* TcRb2IBr5 in I4mm, no. 107: r2SCAN+rVV10 nearest neighbours (Tc–Br) 2.52 Å, nearest neighbours (Tc–I) 2.72 Å, nearest neighbours (Rb–I) 3.73 Å
* ZnMn2N in C2/m, no. 12: DFT-r2SCAN states at the Fermi level per eV per atom of its element (Mn 3d) 0.24, states at the Fermi level per eV per atom of its element (Zn 3d) 0.005, states at the Fermi level per eV per atom of its element (N 2p) 0.073
* Li3MnTaO6 in C2: DFT-HSE06 sizes of the largest moments within atomic spheres (Mn) 2.64 μB
* GdCu2O4 in I41/a: DFT-r2SCAN quadrupole coupling size (Cu) 50.6 MHz, highest NQR line (Cu) 25.4 MHz, field gradient Vzz (O) 9.48 ×10²¹ V/m², field gradient's asymmetry (O) 0.68, quadrupole coupling size (O) 5.87 MHz, highest NQR line (O) 1.64 MHz
* SnAuNaTe2 in P2/c, no. 13: r2SCAN+rVV10 states at Fermi level with spin-orbit coupling 0.09 per eV per atom
* BiCaNa in P-62m, no. 189: r2SCAN+rVV10 shifted to the HSE06 gap refractive index at long wavelengths 3.26, electronic permittivity 10.6, refractive index at 589 nm 4.58, birefringence at long wavelengths 0.012, birefringence at 589 nm 1.008, onset of direct absorption at 1 per μm 1.03 eV
* BiCaO3 in R-3, no. 148: DFT-r2SCAN field gradient Vzz (Ca) 1.38 ×10²¹ V/m², field gradient's asymmetry (Ca) 0.00, quadrupole coupling size (Ca) 1.36 MHz, highest NQR line (Ca) 0.291 MHz, field gradient Vzz (Bi) 5.79 ×10²¹ V/m², field gradient's asymmetry (Bi) 0.00
* In2Ir2Ba in I4/mmm, no. 139: DFT-r2SCAN mean Bader charge (Ba) 1.30 e, mean Bader charge (Ir) -1.13 e, mean Bader charge (In) 0.48 e
* RhInSbO6 in P-31c, no. 163: DFT-r2SCAN formation energy -1.39 eV/atom
* In3Pt2Ba2 in C2/m, no. 12: DFT-r2SCAN electrons per atom (filled shells, Ba 5p) 5.9, band centre from the Fermi level (filled shells, Ba 5p) -13.96 eV, electrons per atom (filled shells, Pt 5d) 9.2, band centre from the Fermi level (filled shells, Pt 5d) -3.06 eV, electrons per atom (filled shells, In 5s) 1.3, band centre from the Fermi level (filled shells, In 5s) -5.60 eV
* Ti4PbS8 in R-3m, no. 166: DFT-r2SCAN mean Bader charge (Pb) 1.26 e, mean Bader charge (Ti) 1.80 e, mean Bader charge (S) -1.06 e
* U2ScRb3Se6 in C2/m, no. 12: r2SCAN+rVV10 other spins edge below the valence band top 2.11 eV, other spins edge above the conduction band bottom 0.30 eV
* AgVO(AsO4) in P21/c: DFT-HSE06 calculated least direct gap 2.92 eV
* CsBr2 in I4/mmm, no. 139: r2SCAN+rVV10 calculated least direct gap 2.12 eV
* IrCu2Cs2O6 in R-3m, no. 166: r2SCAN+U interband ε2 (0.5 eV) 29, interband ε2 (0.75 eV) 35, interband ε2 (1 eV) 13, interband ε2 (1.25 eV) 5.5, interband ε2 (1.5 eV) 3.5, interband ε2 (2 eV) 3.6
* Te2I in Pnma, no. 62: r2SCAN+rVV10 mean Bader charge (Te) 0.18 e, mean Bader charge (I) -0.35 e